Simulation summary

crystal  symmetry  case  theory  remark  result  expt.
La4Se3S  Pm-3m  -  r²SCAN  -  lowest optical phonon at the zone centre (negative if imaginary) 71.68 cm⁻¹  -
BiF3  Pm-3m, no. 221  -  r²SCAN  -  bulk modulus 76 GPa  -
SnPtS4  P2/m, no. 10  -  MACE-MPA-0+D3(BJ) (machine-learned potential)  -  volume 20.5 Å³ per atom  -
rutile NiF2  P4_2/mnm, no. 136  -  r2SCAN+rVV10  -  net magnetic moment 0.00 μB per atom  -
ordered CuS0.8Se0.2  R3m, no. 160  -  vdW-DF-C09  -  formation energy -0.17 eV per atom  -
TiSi2O6  C2  +0.75% biaxial strain in the (001) plane  PBE  -  lowest optical phonon at the zone centre (negative if imaginary) 69.98 cm⁻¹  -
Fe3Pb  Fm-3m, no. 225  -  r²SCAN  -  lowest optical phonon at the zone centre (negative if imaginary) 145.5 cm⁻¹  -
Sn3SiGe2  Imm2  +2% biaxial strain in the (001) plane  GFN1-xTB (tight binding)  -  energy relative to the unstrained cell 5.026 meV/atom; mean in-plane stress, positive in tension 1.292 GPa  -
antifluorite Rh2As  -  -  optB86b-vdW  -  volume 15.5 Å³ per atom  -
InGaAl2O6  Cm  -1.5% biaxial strain in the (010) plane  PBEsol  -  mean electron effective mass 0.30 electron masses  -
Pt5B4  P6_3/mmc, no. 194  -  PET-OMat-S (machine-learned potential)  -  formation energy -0.07 eV per atom  -
WCr2Si6  C222, no. 21  (001) biaxial strain, ε = +2%  PBEsol  -  longest distance from W to its first shell of neighbours 2.631 Å; strain normal to the (001) plane -1.054 %  -
SrCd2As2  P-3m1, no. 164  (0001) biaxial strain, ε = +2.4%  PBEsol  without LO-TO splitting  highest zone-center phonon frequency 160 cm⁻¹  -
SrHg2  P6/mmm, no. 191  -  LDA  -  density of states within about 0.2 eV of the Fermi level 0.599 states/eV per atom; Poisson's ratio (Hill average) 0.309; longitudinal speed of sound in a polycrystal 3.104 km/s; transverse speed of sound in a polycrystal 1.631 km/s; elastic Debye temperature 185.2 K  -
bct Sn  I4/mmm, no. 139  -  PBE  -  density of states within about 0.2 eV of the Fermi level 0.550 states/eV per atom; mean Fermi velocity 14.82 10⁵ m/s; shear modulus (Hill average) 7.92 GPa; Young's modulus (Hill average) 22.48 GPa; elastic constant C11 54.14 GPa; elastic constant C12 48.88 GPa  Sn (I41/amd): shear modulus = 18.4 GPa (cast), Young's modulus = 49.9 GPa (cast)
CdSn5O6  P4mm, no. 99  -  r²SCAN  -  calculated smallest direct gap 1.178 eV  -
Sb2SSeTe  R3m  +1.5% biaxial strain in the (0001) plane  LDA  -  hole mass (harmonic mean over directions) 0.190 m_e  -
rock-salt ZrN  Fm-3m, no. 225  -0.8% axial strain in the [110] direction  PBEsol  -  lowest optical phonon at the zone centre (negative if imaginary) 498.3 cm⁻¹  -
ordered Sn0.75Ge0.25O  Cm, no. 8  +2% axial strain in the [001] direction  rev-vdW-DF2  -  volume 17.3 Å³ per atom  -
MnCo3  R-3m, no. 166  -  PET-OMat-S (machine-learned potential)  -  elastic constant C44 59.22 GPa; Poisson's ratio (Hill average) 0.324; longitudinal speed of sound in a polycrystal 5.317 km/s; transverse speed of sound in a polycrystal 2.716 km/s; elastic Debye temperature 402.2 K  -
Mn3GaN  Pm-3m, no. 221  -  HSE03  -  net magnetic moment 1.91 μB per atom  -
SnSe2  -  isolated sheet  AM05  -  electron affinity 5.17 eV  -
ordered Sc0.5In0.5N  R-3m, no. 166  -  PBE0  -  calculated smallest direct gap 3.349 eV  -
HfCoIr2Si4  Pm  -  PET-OMat-S (machine-learned potential)  -  shear modulus (Hill average) 69.27 GPa; Young's modulus (Hill average) 177.5 GPa; Poisson's ratio (Hill average) 0.281; longitudinal speed of sound in a polycrystal 4.672 km/s; transverse speed of sound in a polycrystal 2.578 km/s; elastic Debye temperature 349.8 K  -